r2SCAN meta-GGA predicts that Au2Na3 (P42/mnm, No. 136) has an intrinsic resistivity at 300 K of 18.4 μΩ cm. r2SCAN+rVV10 predicts that a (114)-oriented Ag2CuSbTe4 surface (I-42m, No. 121) has a surface energy σ of 0.42 J m-2. r2SCAN meta-GGA predicts that F9Li5Mg2O2Sr2 (P4mm, No. 99) has a decomposition energy (negative if stable) of 22 meV atom⁻¹ and an energy of cohesion of 4.85 eV per atom. r2SCAN+U gives PbFe2O4 (P21) a V/N of 15.5 Å³/atom. r2SCAN+rVV10 gives a (011)-oriented CeCuRbSe3 surface (Cmcm, No. 63) a surface energy σ of 0.55 J m-2. r2SCAN meta-GGA predicts that Ba2NNa3 (P-3m1, No. 164) has a bulk elastic modulus of 12 GPa. HSE06 hybrid DFT predicts that Na9O18RhSi6 (R3c, No. 161) has a computed VBM–CBM gap of 4.45 eV. r2SCAN, for the best-conducting or the mean polarisation gives N14NbTa5Ti6 (P1, No. 1) (remark: above a zero of ε1 at 0.37 eV that is too damped to count) a lowest plasmon energy ħω_p (highest-conductivity or averaged polarization) of 15.52 eV. r2SCAN+U gives Cs4FeO6Ru (P-1, No. 2) a modulus of rigidity of 15 GPa and a modulus of elasticity of 39 GPa. r2SCAN meta-GGA predicts that a (41-50)-oriented ordered Nb3Sn0.25Ge0.75 surface (R-3c, No. 167) has a surface energy σ of 2.07 J m-2. r2SCAN meta-GGA predicts that AlK3O3 (C2/m, No. 12) has a V/N of 17.1 Å³/atom. r2SCANh predicts that CF6Hf2N2 (P42/mcm, No. 132) (remark: without LO-TO splitting) has a highest phonon wavenumber at q = 0 (without LO–TO splitting) of 2358 cm^-1. r2SCAN's bands fitted to HSE06's (with spin-orbit coupling) predicts that BrClNa2Rb2Sb2Sn2 (P-3m1, No. 164) has a HSE06+SOC band gap of the bands used of 1.47 eV. r2SCAN+rVV10 predicts that the (10-11) surface of Cs3NaCuSiAs3 (P-6) (remark: may be polar) has a surface energy σ of 0.40 J m-2. r2SCAN meta-GGA predicts that a (10-1)-oriented Mg2N8Si5 surface (Cc, No. 9) (remark: may be polar) has a surface energy σ of 2.36 J m-2. r2SCAN, intrinsic part, bands filled at 300 K predicts that Ga2Pt3Sb (Cmcm, No. 63) has an intrinsic spin Hall conductivity calculated with r²SCAN of 340 ħ/e S/cm and a r²SCAN intrinsic SHC for a spin current polarized along its flow direction of 342 ħ/e S/cm.